Calculated properties

monoclinic O₁₄Sb₃V₂Y₃ in C2 was studied in r2SCAN, where its highest spin moment of any atom equals 2.650 μ_B.
SrTi2B2O7 in R32 (+3% uniaxial strain along [11-20], other dimensions held) was studied in LDA+U, where its highest spin moment of any atom equals 0.953 μ_B.
A 2D slab of AsMn₂PTe₆ was studied in LDA, where its highest spin moment of any atom equals 2.017 μ_B.
Within PBE+U, rhombohedral AlB₆Cr₃O₁₅ in R3 is found to have a highest spin moment of any atom of 2.930 μ_B.